First-principles data

With DFT-r2SCAN, we obtain for an O atom (of a hydroxyl; neighbours Ga at 1.89 Å (which has 5 O), In at 2.09 Å (5 O); H at 1.013 Å; 1.01 Å from the defect) at an O vacancy holding two H (charge +2; as one H on metal and a hydroxyl; the missing O was bonded to 2 In and 1 Zn; nearest metals In at 2.0 Å, In at 2.3 Å, Zn at 2.7 Å, Ga at 3.4 Å and Ga at 3.6 Å) in amorphous InGaZnO4 (remark: such values missed their lab check; a learned potential made the glass; the structure isn't a minimum in HSE06; the sign means little, as η is near 1) a ¹⁷O QCC (C_Q) of 3.77 MHz and an EFG tensor asymmetry of 0.91. With r2SCAN (VASP), we obtain for Hf on Ge's site at the extrinsic stacking fault on (111) in Ge (Fd-3m) (charge 0) a Bader charge on Hf at the site closest to the fault plane of 1.5 e, a d_min(Hf–Ge) at the site closest to the fault plane of 2.604 Å, a distance of the Hf atom from its nominal position when occupying the site nearest the fault plane of 0.08 Å, a hafnium Bader net charge away from the fault (bulk-like site) of 1.5 e, a shortest Hf–Ge bond length far from the fault of 2.604 Å and an off-center displacement of Hf far from the fault of 0.00 Å. Calculations on tetragonal MoSi2 ((001) top surface, current in that plane and perpendicular to [100], single crystal with fully diffuse surfaces) with r2SCAN + a Boltzmann size-effect model (remark: not checked against measurements; its bulk resistivity comes from a calculation that missed its lab check) yield a ρ(295 K) of a square wire, w = h = 5 nm of 105 uOhm cm, a ρ(295 K) of a square wire, w = h = 10 nm of 64.3 uOhm cm and a ρ(295 K) of a square wire, w = h = 20 nm of 42.1 uOhm cm. With rev-vdW-DF2//r2SCAN+rVV10, we obtain for the reaction O-H* + RuCp2 → O-Ru(C5H5)* + CpH (RuCp2 = bis(cyclopentadienyl)ruthenium) on amorphous WO3 with 4.1 OH per nm² (a model of tungsten's native oxide) (1.46 nm² cell) (remark: not checked against measurements; one patch of a glass that a learned potential made; other bonds change too) a ΔE, separated reactants → separated products of 0.34 eV and an energy of desorption of the volatile product of 0.33 eV.